DFT results

We ran r²SCAN+rVV10 on a neutral Bi atom on Si's site in Si(001)-(2×1)-H surface with the in-plane lattice strained +1.5% from its unstrained value (2.44 nm² cell) and found that its mean distance from bismuth in the sixth atomic layer to its bonded host neighbours is 2.65 Å, its average Bi bond length to host neighbours, layer 9 is 2.65 Å and its d̄(Bi–host), top layer, without the site's H is 2.72 Å.